Simulation summary

With r2SCAN+rVV10, we obtain for the reaction [C4H10O2Si]H* + HfCl4 → [C4H10O2Si]HfCl3* + HCl at a full inhibitor layer of butyltrihydroxysilane (bound by Si(nBu)(OH)3 + H* → SiC4H11O2* + H2O; 2.8 per nm²), less one molecule per cell, on amorphous SiO2 with 4.1 OH per nm² (1.45 nm² cell) (remark: one patch of a glass that a learned potential made; the slab has a lower form) a reacting H-Cl distance at the transition state of 1.39 Å, a reacting Hf-O distance at the transition state of 2.07 Å, a reacting O-H distance at the transition state of 1.48 Å and a reacting Hf-Cl distance at the transition state of 2.76 Å.
Calculations on the reaction O-H* + MoCl5 → O-MoCl4* + HCl at a full inhibitor layer of isopropanol (bound by iPrOH + OH* → C3H7O* + H2O; 3.6 per nm²), less one molecule per cell, on amorphous Al2O3 with 7.2 OH/nm² (supercell area of 1.11 nm²) with r2SCAN+rVV10 (remark: one patch of a glass that a learned potential made; the slab has a lower form) yield a reacting H-Cl distance at the transition state of 1.47 Å, a reacting Mo-O distance at the transition state of 1.93 Å, a reacting O-H distance at the transition state of 1.31 Å and a reacting Mo-Cl distance at the transition state of 2.73 Å.
Calculations on the reaction O-H* + HfCl4 → O-HfCl3* + HCl at a full inhibitor layer of bis(dimethylamino)dimethylsilane (bound by SiMe2(NMe2)2 + H* → SiC4H12N* + C2H7N; 3.1 per nm²) on amorphous Ta2O5 with 4.7 OH/nm² (supercell area of 1.27 nm²) with r2SCAN+rVV10 (remark: an unconfirmed saddle; one patch of a glass that a learned potential made; the slab has a lower form) yield a reacting H-Cl distance at the transition state of 1.40 Å, a reacting Hf-O distance at the transition state of 2.08 Å, a reacting O-H distance at the transition state of 1.46 Å and a reacting Hf-Cl distance at the transition state of 2.72 Å.